Simulation summary

Task: estimate the r2SCAN result for RbLiNpO3 (space group Cmcm, No. 63).
Answer: electron m* (∥ c) 2.5 mₑ and electron effective mass me* along the a direction 2.9 mₑ

Task: estimate the r2SCAN result for Rb2CN2 (space group C2/m, No. 12).
Answer: electron effective mass at 4° from [101] 0.53 mₑ, electron effective mass at 3° from [10−1] 0.65 mₑ and electron m* (∥ b) 0.66 mₑ

Q: What does r2SCAN give for GaCr5Se8 (space group C2/m)?
A: The electron m* (∥ b) is 0.87 mₑ, the me* (15° from c*) is 1.1 mₑ and the me* at 15° from a is 2.1 mₑ.

Task: estimate the r2SCAN result for Cd2V2O7 (space group C2/m).
Answer: me* at 31° from a 1.2 mₑ, me* (31° from c*) 1.9 mₑ and electron m* (∥ b) 3.0 mₑ

Q: What does r2SCAN+U give for Na2InCrF8 (space group Cmmm)?
A: The electron m* (∥ c) is 2.2 mₑ and the electron m* (∥ b) is 19 mₑ.

Task: estimate the r2SCAN+rVV10 result for BaSrS2 (space group P4/mmm, No. 123).
Answer: ab-plane effective electron mass 0.40 mₑ and electron m* (∥ c) 0.52 mₑ

Task: estimate the r2SCAN+rVV10 result for C14H12O4 (space group P-1, No. 2).
Answer: me* at 5° from a 1.5 mₑ, effective mass of electrons at an angle of 8° to the crystallographic c axis 8.7 mₑ and effective electron mass at 8° to the b* axis 17 mₑ

Q: What does r2SCAN give for hexagonal NiSe (space group P6_3/mmc, No. 194)?
A: The ab-plane effective electron mass is 0.49 mₑ and the electron m* (∥ c) is 0.66 mₑ.

Q: What does r2SCAN+rVV10 give for Sn(NH3)2F4 (space group P2_1/c, No. 14)?
A: The electron m* (∥ b) is 0.52 mₑ, the electron effective mass at 4° from [10−1] is 0.59 mₑ and the electron effective mass at 27° from [101] is 0.60 mₑ.

Q: What does r2SCAN+rVV10 give for Cs4IO5 (space group I4, No. 79)?
A: The ab-plane effective electron mass is 1.1 mₑ and the electron m* (∥ c) is 1.4 mₑ.

Q: What does r2SCAN+rVV10 give for FrBrCl2 (space group R-3m, No. 166)?
A: The ab-plane effective electron mass is 9.5 mₑ and the electron m* (∥ c) is 0.36 mₑ.

Task: estimate the r2SCAN+U+rVV10 result for Na3Tl3MnBr8 (space group R-3m, No. 166).
Answer: ab-plane effective electron mass 0.64 mₑ and electron m* (∥ c) 0.53 mₑ